{"compound": "MoW2Ta", "space_group": "Immm", "method": "DFT (PBEsol)", "remark": "without LO-TO splitting", "highest zone-center phonon [cm⁻¹]": 252}
{"compound": "Fe3Al2B2", "space_group": "Cmmm", "system": "(110) surface, 5.7 Å film", "method": "DFT (PBEsol)", "magnetic moment [μB per atom]": 0.54}